First-principles data

formula & system & method & remark & result \\
\hline
a-HfO$_{2}$ with a surface OH coverage of 6.7 per nm² & reaction O-H* + LaCp3 → O-La(C5H5)2* + CpH (LaCp3 = tris(cyclopentadienyl)lanthanum) at a full inhibitor layer of butanethiol (bound by BuSH + OH* → C4H9S* + H2O; 3.3 per nm²), less one molecule per cell,, 1.19 nm² periodic slab, gas held at 10 Pa & transition-state theory on r2SCAN+rVV10 & not checked against measurements; one patch of a glass that a learned potential made; with estimated vibrations & Arrhenius activation energy E$_{a}$ with the adsorbed state as initial state, T = 250 °C 0.78 eV; log10 of the frequency factor for reaction of the adsorbed molecule in s⁻¹ at 250 °C 13.1; log10 of the forward rate constant from the adsorbed state (s⁻¹) at 250 °C 5.6; decadic logarithm of the reverse reaction rate constant, k in s⁻¹, at 250 °C 9.5; Arrhenius activation energy for product desorption into the gas phase at 250 °C 0.72 eV; log10 of the frequency factor for desorption of the gaseous product in s⁻¹ at 250 °C 16.3 \\
clean (100)-oriented TiN surface & reaction Ru(EtCp)2 → C14H17Ru* + H* (by C-H scission, on the surface's metal atoms; Ru(EtCp)2 = bis(ethylcyclopentadienyl)ruthenium) at a full inhibitor layer of octylphosphonic acid (bound by OctPO3H2 → PC8H18O3* + ½ H2; 5.0 per nm²), less one molecule per cell,, 1.78 nm² periodic slab, gas held at 10 Pa & transition-state theory on rev-vdW-DF2//r2SCAN+rVV10 & not checked against measurements; a lower path may exist; from a constrained structure, not a true saddle; its electronic state is in doubt; the final products' energy is unknown; with estimated vibrations & base-10 logarithm of the per-site net rate in s⁻¹ at 150 °C, assuming no competing reactions -38.3; base-10 logarithm of the per-site net rate in s⁻¹ at 250 °C, assuming no competing reactions -31.2; base-10 logarithm of the per-site net rate in s⁻¹ at 350 °C, assuming no competing reactions -26.3 \\